When the etch step (*Si)2(*SiH)SiF + HF(g) + H2O(g) → (*Si)(*SiH)SiF2 + *SiH + H2O(g) (HF breaking the Si-Si back bond, with H2O as the proton's relay; doped with P; P in place of a subsurface Si, two bonds from the site) on dimerized Si(100)-(2×1) with one terminal Si-H bond per dimer atom (periodic slab with a lateral area of 1.18 nm²) is calculated with r2SCAN+rVV10, the μ_⊥(TS) − μ_⊥(initial surface) per cell, positive toward the vacuum is 0.09 e Å, the Hirshfeld charge on the reacting F atom at the transition state is -0.19 e and the Hirshfeld charge on the reacting O atom at the transition state is -0.12 e.
We ran DD-RSH-CAM on Ce on In's site in InAlP2 (space group P-4m2) and found that its closest cerium–phosphorus distance, charge state 0 is 2.75 Å and its displacement of Ce from the lattice site in charge state 0 is 0.07 Å.
When the 10 non-hydroxyl O atoms (those within 4 Å of the defect) at interstitial H (charge -1; as a hydroxyl; nearest metals Zn at 2.5 Å, In at 2.7 Å, Zn at 2.7 Å, Zn at 2.8 Å and In at 3.1 Å) in a-InGaZnO (In:Ga:Zn = 2:1:3) is calculated with r2SCAN meta-GGA (remark: not checked against measurements; a learned potential made the glass; metals trap two of the electrons, and in HSE06 such forms are almost never as stable as charge +1; includes a lasting rearrangement of the glass; without the cell's charged background, about 0.2 eV higher per unit of positive charge), the initial-state contribution to the mean oxygen 1s binding-energy shift from the same atoms in the absence of the defect is -0.05 eV.
When a lone Fe adatom on the H-terminated diamond(111) surface, one H per top-layer C atom is calculated with rev-vdW-DF2 (remark: the same calculation in r2SCAN+rVV10 missed its lab check on metal adatoms), the E_ad, free-atom reference (negative for exothermic adsorption) is -0.245 eV.
We ran r2SCAN+rVV10 on polar orthorhombic (Pca21) ZrO2 with La on 3.12% of the cation sites, Sc on 3.12% of the cation sites and compensating vacancies on 1.56% of the O sites (stress-free, one quasi-random Zr30LaScO63 cell) and found that its density (ρ) is 5.974 g/cm³ and its effective IR-active phonon frequency is 299 cm^-1.
When an O atom (neighbours Zn at 2.09 Å (which has 4 O), In at 2.11 Å (5 O), Zn at 2.15 Å (5 O), In at 2.17 Å (6 O)) in amorphous In-Zn oxide (In:Zn = 5:1) (defect-free, quenched sample 3) is calculated with r2SCAN ΔSCF (remark: not checked against measurements; a learned potential made the glass), the O 1s core-level binding energy shift relative to the O average in the defect-free film is -0.20 eV.
We ran transition-state theory on r2SCAN+rVV10 on a single Mn atom adsorbed on Pt(111) at a biaxial strain of −3% (remark: not checked against measurements; only a scale, as the barrier is under 3 kT) and found that its per-path rate constant for hopping in the lowest-barrier direction at 250 °C is 1.4e+11 s⁻¹ and its per-path rate constant for hopping in the lowest-barrier direction at 400 °C is 2.7e+11 s⁻¹.
We ran r2SCAN+rVV10//rev-vdW-DF2 on the reaction AlH3(N(CH3)3)* → AlH3* + N(CH3)3* on Al/Co-terminated CoAl(110) precovered with 17.6 Co per nm² (0.91 nm² cell) (remark: the same calculation in rev-vdW-DF2 missed its lab check on clean surfaces' barriers; the energy of spin polarization is rev-vdW-DF2's; an adsorbed state may be short-lived; it may split as it lands; the barrier may be far too high, as the path may not begin at the reactant's lowest pose; the path may rise further; only an estimate, as no saddle converged; the slab's lower magnetic state isn't used; further bonds break past the saddle) and found that its forward activation barrier from the adsorbed reactant is 3.60 eV.
We ran ωB97M-V/C-PCM//B3LYP-D4 on scission of the Sn-O linkage in Sn(OH)3-OIn(OH)2(H2O), a cluster model for an oxide containing In, Ga, Zn or Sn such as IGZO or ITO, by H3PO4 in water (3 further explicit waters, etchant at 1 mol/L, a second alternative to the lowest path found, a path on which the metal first binds the new group) (remark: this method missed its lab check; rough, as a constrained structure stands in for a saddle; the metal has fewer neighbors than in many solids, so may react far more easily than its film; the metal may hold too few waters; ωB97M-V's barriers on metals are below measured ones; forms with a further bridge, which can be much lower, were left out) and found that its largest free energy barrier at 25 °C measured from the reactants or any preceding minimum is 81.8 kJ/mol.
When one NO molecule in amorphous SiBCN (hydrogen content 8 at.%, cell composition Si28B24N54C8H10) (energetically preferred site in one glass model, centered 2.62 Å from the nearest atom of the unperturbed network, closest approach O–H at 2.24 Å) is calculated with r2SCAN+rVV10 (remark: not checked against measurements; the glass is a bond-switching model; the search can miss sites where the gas takes an electron or reacts; for the intact gas, which may also react with the glass; a structure isn't fully relaxed; another electronic state may be lower), the solution energy (relative to the free gas, negative if bound) is -0.43 eV and the zero-point energy correction to the solution energy is 0.01 eV.
We ran HSE06 on r2SCAN geometries on a Zn atom (bonded to 4 O; 2.84 Å from the defect) at an O vacancy holding one H (charge -1; as H on metal; the missing O was bonded to 1 In and 2 Zn; nearest metals Zn at 1.7 Å, Zn at 1.9 Å, In at 2.1 Å, Zn at 3.3 Å and Zn at 3.5 Å) in indium zinc oxide (amorphous, 1 In per 1 Zn) (remark: such values missed their lab check; a learned potential made the glass; it may ionize in a larger cell; metals trap two of the electrons, and in HSE06 such forms are almost never as stable as charge +1) and found that its ⁶⁷Zn NQCC (C_Q) is 17.0 MHz.
When the band of the La-O stretch of OH bonded to two La and Mo (mixed with the antisymmetric La-O stretch of O bonded to three La and Mo; one mode per cell) at the reacting site after the step O-H* + MoO2Cl2 → O-MoO2Cl* + HCl on hydroxylated hexagonal La2O3(0001), with 10.0 OH per nm² (1.2 nm² cell) is calculated with rev-vdW-DF2 (remark: not checked against measurements; one of several forms of this termination; the product may have lower forms), the out-of-plane IR intensity per cell is 9.9 km/mol.